Computed values

Within r²SCAN+U, Fe1 Li1 O10 Se4 in Pnc2, no. 30 is found to have a volume per atom of 13.2 Å^3/atom. Ba1 Co1 O4 Sr1 in P2₁/m, no. 11 was studied in r²SCAN+U, where its volume per atom equals 16.8 Å^3/atom. Within r²SCAN+rVV10, Ba1 Br8 Tc1 Tl2 in P2/m, no. 10 is found to have a volume per atom of 34.7 Å^3/atom. Within r²SCAN+rVV10, Er2 Na3 Tb1 Te6 in C2/m, no. 12 is found to have a volume per atom of 30.7 Å^3/atom.